Compound & System & Theory & r(O-Zn) at the TS, bond formed [angstrom] & r(H-O) at the TS, bond formed [angstrom] & Hydrogen-nitrogen distance in the transition-state geometry, for the bond that breaks [angstrom] & Lower-bound estimate of the imaginary harmonic frequency at the transition state [cm⁻¹] \\
\hline
clean (10-10) facet of wurtzite-structure ZnO & ligand transfer O* + Hacnac → O-H* + acnac* (acnac = 4-iminopent-2-en-2-olate), which hands acnac to a top Zn atom (originally bonded to 3 O), lateral cell area of 1.34 nm² & r2SCAN+rVV10 & 1.97 & 1.19 & 1.30 & 645 \\